Calculated properties

compound, functional, remark, result
"Mn/Rh(111) (single adatom, B step, triangular microfacet)", transition-state theory on r2SCAN+rVV10 with PBEsol's prefactor, this method missed its lab check on barriers; the slab's magnetism may be an artefact, single-path rate of terrace migration by hopping at 25 °C 2.1e+10 s⁻¹; single-path rate of terrace migration by hopping at 100 °C 5.3e+10 s⁻¹
"a single Ru adatom at an A step (with a square microfacet), with Ni in every third site of its edge, of Ru(0001)", transition-state theory on PBEsol, the same calculation in r2SCAN+rVV10 missed its lab check on barriers; functionals disagree on its spin; the added element's arrangement is assumed, single-path rate of terrace migration by hopping at 25 °C 0.21 s⁻¹; single-path rate of terrace migration by hopping at 100 °C 95 s⁻¹; single-path rate of terrace migration by hopping at 250 °C 100000 s⁻¹; single-path rate of terrace migration by hopping at 400 °C 4.9e+06 s⁻¹
single Sn adatom at a type-A step edge (square microfacet) of Ag(111), transition-state theory on RPBE with r2SCAN+rVV10's prefactor, "the same calculation in r2SCAN+rVV10 missed its lab check on barriers; only a scale, as the barrier is under 3 kT", single-path rate of terrace migration by hopping at 25 °C 2.5e+11 s⁻¹; single-path rate of terrace migration by hopping at 100 °C 3.6e+11 s⁻¹; single-path rate of terrace migration by hopping at 250 °C 5.3e+11 s⁻¹; single-path rate of terrace migration by hopping at 400 °C 6.6e+11 s⁻¹
single Al adatom at a type-A step edge (square microfacet) of Zn(0001), transition-state theory on r2SCAN+rVV10, "this method missed its lab check on barriers; the search for paths was incomplete; the adatom is metastable, as it's lower once it enters or rearranges the surface; a saddle lies slightly off the traced path; only a scale, as the barrier is under 3 kT", single-path rate of terrace migration by hopping at 25 °C 8.8e+11 s⁻¹; single-path rate of terrace migration by hopping at 100 °C 1.1e+12 s⁻¹; single-path rate of terrace migration by hopping at 250 °C 1.4e+12 s⁻¹; single-path rate of terrace migration by hopping at 400 °C 1.6e+12 s⁻¹